First-principles data

Q: What does r²SCAN give for orthorhombic OsMo<sub>4</sub>Ta<sub>3</sub>Hf<sub>4</sub> (Amm2)?
A: The net magnetic moment is 0.0 μB per atom.